Simulation summary

ScPtCuTl (space group F-43m) by vdW-DF3-opt1 -> density of states within about 0.2 eV of the Fermi level 0.519 states/eV per atom, mean Fermi velocity 5.800 10⁵ m/s